{"compound": "ordered GaAs0.5Sb0.5", "space_group": "P4/nmm", "method": "AM05", "volume [Å³ per atom]": 21.3}
{"compound": "Pd3Se2", "space_group": "R32", "system": "at 5 GPa", "method": "r2SCAN meta-GGA", "remark": "without LO-TO splitting", "top optical phonon [cm⁻¹]": 234}
{"compound": "Fe2Ga2S5", "space_group": "P-3m1", "system": "+2.4% uniaxial strain along [11-20]", "method": "r2SCAN meta-GGA", "remark": "not the ground state", "net moment [μB per atom]": 0.89}
{"compound": "HfNb2Mn", "space_group": "Immm", "method": "HSE06 hybrid DFT", "density of states within about 0.2 eV of the Fermi level [states/eV per atom]": 0.507, "mean Fermi velocity [10⁵ m/s]": 5.276}
{"compound": "Ta5Al", "space_group": "Cmmm", "method": "DFT (PBEsol)", "longitudinal speed of sound in a polycrystal [km/s]": 4.305, "transverse speed of sound in a polycrystal [km/s]": 2.058, "elastic Debye temperature [K]": 266.4}
{"compound": "CaSiN2", "space_group": "I-42d", "method": "r2SCAN meta-GGA", "bulk modulus [GPa]": 151}
{"compound": "NaTlAg2Te2", "space_group": "P-3m1", "method": "HSE06 hybrid DFT", "calculated smallest direct gap [eV]": 1.079}
{"compound": "ordered Ba0.5Ca0.5AgP", "space_group": "P-3m1", "method": "r2SCAN meta-GGA", "lattice constant a [Å]": 4.413, "lattice constant c [Å]": 8.294, "density [g/cm³]": 5.401, "mean distance to the nearest neighbour [Å]": 2.786}